## FeRh2Sn (space group I4/mmm)
HSE06 results
DOS near E_F (about ±0.2 eV): 0.212 states/eV per atom
spin polarization near E_F: -4.70 %
highest spin moment of any atom: 3.617 μ_B

## cubic Ni6BSn2(111) surface (space group Fm-3m), 4.3 Å thick layer
PBEsol results
remark: doubtful
DOS near E_F (about ±0.2 eV): 0.753 states/eV per atom

## SrCuGe (space group I41md), (110) surface, 4.6 Å film
vdW-DF3-opt1 results
DOS near E_F (about ±0.2 eV): 0.493 states/eV per atom

## orthorhombic rhodium germanide(001) surface (space group Pnma), 12.9 Å thick layer
WC results
DOS near E_F (about ±0.2 eV): 0.473 states/eV per atom

## monoclinic Zr2Ni7(001) surface (space group C2/m), 11.9 Å thick layer
r²SCAN results
DOS near E_F (about ±0.2 eV): 1.030 states/eV per atom

## GdOs2Si2 (space group I4/mmm)
HSE06 results
DOS near E_F (about ±0.2 eV): 0.459 states/eV per atom
spin polarization near E_F: -12.14 %
highest spin moment of any atom: 7.138 μ_B

## Be4B (space group P4/nmm), (100) surface, 5.0 Å film
r²SCAN results
DOS near E_F (about ±0.2 eV): 0.219 states/eV per atom

## IrRhZnAl (space group F-43m), (110) surface, 4.2 Å film
OFR2 results
DOS near E_F (about ±0.2 eV): 0.857 states/eV per atom

## monoclinic Y3Sc2 (space group C2/c)
LDA results
DOS near E_F (about ±0.2 eV): 1.900 states/eV per atom

## ScPd6Ga2 (space group C2/m), (110) surface, 7.7 Å film
HISS results
DOS near E_F (about ±0.2 eV): 0.388 states/eV per atom

## monoclinic YAu4(100) surface (space group C2/m), 10.0 Å thick layer
r²SCAN results
DOS near E_F (about ±0.2 eV): 0.381 states/eV per atom

## tetragonal Hf3RuZn2 (space group P4/mmm)
HSE06 results
DOS near E_F (about ±0.2 eV): 0.168 states/eV per atom

## hexagonal Ti6SnSb2(10-10) surface (space group P-62m), 18.6 Å thick layer
HSE06 results
DOS near E_F (about ±0.2 eV): 0.464 states/eV per atom

## tetragonal ZrPdAg(100) surface (space group I4mm), 8.7 Å thick layer
r²SCAN results
DOS near E_F (about ±0.2 eV): 0.861 states/eV per atom

## PdPtGe (space group P63mc), (10-10) surface, 14.2 Å film
PBEsol results
DOS near E_F (about ±0.2 eV): 0.410 states/eV per atom

## rhombohedral AgCu8(10-11) surface (space group R-3), 11.3 Å thick layer
r²SCAN results
DOS near E_F (about ±0.2 eV): 0.294 states/eV per atom